(NH2 + H)/AlN(10-10) (one Al-NH2 bond per top Al, one N-H bond per top N), Zn atom (in C2H5Zn; bonded to C, and to 2 N of the surface) of the adsorbed product of the step N-H* + ZnEt2 → N-ZnEt* + C2H6, coverage 1.08 per nm² by r2SCAN on r2SCAN+rVV10 geometries (remark: the product may have lower forms) → net Bader charge of the zinc atom in the ground state 0.93 e, net Bader charge of the core-ionized zinc atom, core-hole charge included 1.47 e, Bader electrons gained by the adsorbate upon core-hole creation (overestimates the charge transfer) 0.27
unfunctionalized (10-10) face of ZnO in the wurtzite structure, surface Zn atom (bonded to 3 O, and to O of the adsorbate; level with the adsorbate-free surface's top heavy atom; Zn-O 1.90 to 1.99 Å, Zn-adsorbate O 1.98 Å) beside reacted HCOOH (split into CHO2 (on Zn) and H (on O)), coverage 0.75 per nm² by r2SCAN on r2SCAN+rVV10 geometries (remark: other products may be lower) → net Bader charge of the zinc atom in the ground state 1.31 e, net Bader charge of the core-ionized zinc atom, core-hole charge included 1.90 e